Computed values

compound & space group & theory & remark & result \\
\hline
HfW$_2$ & No. 194 & HSE06 & - & compression modulus 236 GPa \\
Al$_5$InSb$_2$As$_4$ & No. 156 & PBEsol & - & lowest photon energy hν with α ≥ 10 μm⁻¹ 2.089 eV; R at 589 nm 39.12 %; n(589 nm) 4.281; imaginary refractive index (589 nm) 0.489; n(193 nm) 0.915; imaginary refractive index (193 nm) 2.394 \\
PdCu$_4$Sn & No. 216 & MACE-MPA-0 (machine-learned potential) & - & wavenumber of the lowest-lying optical phonon at the Brillouin zone centre (negative if imaginary) 54.06 1/cm \\
AgBSe$_2$ & No. 122 & HSE06 & - & calculated energy gap 2.68 eV \\
TaRuW$_2$Mo$_2$ & No. 139 & PET-OMat-S (machine-learned potential) & - & VRH shear modulus G 95.93 GPa; aggregate Young's modulus Y (VRH) 255.3 GPa; elastic stiffness c11 383.1 GPa; elastic stiffness c12 182.8 GPa; elastic stiffness c13 189.7 GPa; elastic stiffness c33 371.0 GPa \\
Ti$_4$NiAg & No. 123 & OFR2 & doubtful: it includes the strain energy of another functional's geometry & ΔH$_f$ -0.18 eV atom⁻¹ \\
Ag8Ni & I4/mmm & LDA & - & atomic volume 15.4 A^3/atom \\
CoGa2 & P4/mmm & HSE06 & - & DOS near E$_F$ (about ±0.2 eV) 0.345 states/eV per atom; Fermi-surface average of v$_F$ 8.455 10⁵ m/s \\